DFT results

| Crystal | Space group | System | Method | Remark | Result | measured |
|---|---|---|---|---|---|---|
| W2Mo2Se7Te | P3m1, no. 156 | - | rev-vdW-DF2 | - | reciprocal of the direction-averaged inverse hole effective mass 1.460 mₑ | - |
| FeCo2Ni | P4/mmm, no. 123 | - | PET-OMat-S (machine-learned potential) | - | atomic volume 11.0 Å³/atom | - |
| Ti3Bi | P63/mmc, no. 194 | - | SevenNet-l3i5 (machine-learned potential) | - | enthalpy of formation -0.13 eV/atom | - |
| MnPd2Li | Fm-3m, no. 225 | - | MS2 | doubtful: it includes the strain energy of another functional's geometry | enthalpy of formation -0.39 eV/atom | - |
| MgSnO3 | Pm-3m | - | DFT-PBEsol | - | bulk modulus 143 GPa | - |
| NiCu | Pm-3m, no. 221 | - | DFT-r2SCAN | doubtful: it includes the strain energy of another functional's geometry | structural energy difference relative to the P4/nmm form 91.65 meV per atom | - |
| Ta5P6 | P63/mcm, no. 193 | +3% uniaxial strain along [11-20], other dimensions held | DFT-PBE | - | density of electronic states g(E) within roughly 0.4 eV on either side of the Fermi level 0.436 states/eV per atom; ΔE vs. the undeformed cell 10.20 meV per atom; uniaxial stress σ (positive in tension) 6.457 GPa | - |
| TiNb3CN3 | P4/mmm, no. 123 | +2% biaxial strain in the (001) plane, other dimensions held | PET-OMat-S (machine-learned potential) | - | ΔE vs. the undeformed cell 17.17 meV per atom; mean biaxial stress (tension positive) 11.94 GPa | - |
| Mo2SeTe3 | - | atomically thin sheet | optB86b-vdW | doubtful | E_vac − EF 4.59 eV | - |
| W2Re2SSe7 | Pm, no. 6 | +3.6% uniaxial strain along [100], other dimensions held | rVV10 | - | density of electronic states g(E) within roughly 0.4 eV on either side of the Fermi level 0.402 states/eV per atom; ΔE vs. the undeformed cell 10.66 meV per atom; uniaxial stress σ (positive in tension) 4.386 GPa | - |
| PtRh2Ni3Al6 | Pmm2 | - | DFT-PBE | - | density of electronic states g(E) within roughly 0.4 eV on either side of the Fermi level 0.450 states/eV per atom | - |
| HfO2 (hafnium(IV) oxide) | P42/mnm, no. 136 | on the lattice of NbO2 | DFT-PBE | - | calculated smallest direct gap 3.259 eV | unstrained HfO2 (phase not stated): smallest direct gap 5.9 eV |
| In2Al5P7 | R3m, no. 160 | - | DFT-PBE | doubtful: it includes the strain energy of another functional's geometry | enthalpy of formation -0.49 eV/atom | - |
| SnF4 (stannic fluoride) | I4/mmm, no. 139 | - | PBE+D3(BJ) | doubtful | cell length c 8.159 Å | a = 4.048, c = 7.93 Å (SnF4 type) |
| Ba2SnTiO6 | P4/mmm | +3% biaxial strain in the (110) plane | rigid-ion Morse (force field) | - | ΔE vs. the undeformed cell 16.92 meV per atom; mean biaxial stress (tension positive) 6.407 GPa | - |
| TaNb3 | Fm-3m, no. 225 | -2% biaxial strain in the (001) plane | DFT (LDA) | - | density of electronic states g(E) within roughly 0.2 eV on either side of the Fermi level 1.406 states/eV per atom; average electron speed at the Fermi level 5.381 10⁵ m/s | - |